Computed values

formula	theory	energy from the start [eV]
Si: the Si(001) surface with 1 B, 2 Cl and 2 H added, structure 411cba	r2SCAN meta-GGA	-0.07